PBE run on Al₂Cu (space group P3̄m1), (101̄0) surface, slab thickness = 5.0 Å finished: average nearest-neighbor distance = 2.452 Å, slab thickness between the outermost nuclei = 3.601 Å, minimum atomic pair distance r_min = 2.444 Å
rVV10 run on 3R-MoTe2 (space group R3m), sheet, 2 layers finished: average nearest-neighbor distance = 2.764 Å, vertical height h between the lowest and highest atoms = 10.78 Å, mean interlayer spacing ⟨d⟩ = 7.130 Å